compound & space group & case & theory & remark & result \\
\hline
thenardite (sodium sulfate) & Fddd, #70 & chlorine on the oxygen site (Cl_O), 1 out of 16 & LDA & doubtful: it includes the strain energy of another functional's geometry & energy of substitution 3.4 eV \\
Mn2ZnAl(110) & P4/mmm, #123 & 5.8 Å thick film & revPBE & - & density of states within about 0.2 eV of the Fermi energy 0.778 states/eV per atom; near-E_F spin polarization -19.88 %; largest local magnetic moment (spin contribution) 3.213 Bohr magnetons \\